Computed values

1. La2CoGa (P2_1/m): r2SCAN elastic constant C46 5.3 GPa
2. CuGeSbO5 (C2/c): r2SCAN elastic constant C46 7.1 GPa
3. K2LaCl5 (Pnma): r²SCAN+rVV10 elastic constant C44 18.0 GPa, elastic constant C55 9.7 GPa, elastic constant C66 15.3 GPa
4. SrPt(PO4)2 (C2/c): r2SCAN elastic constant C44 59.6 GPa, elastic constant C55 38.2 GPa, elastic constant C66 52.3 GPa, elastic constant C15 13.2 GPa, elastic constant C25 15.0 GPa, elastic constant C35 13.1 GPa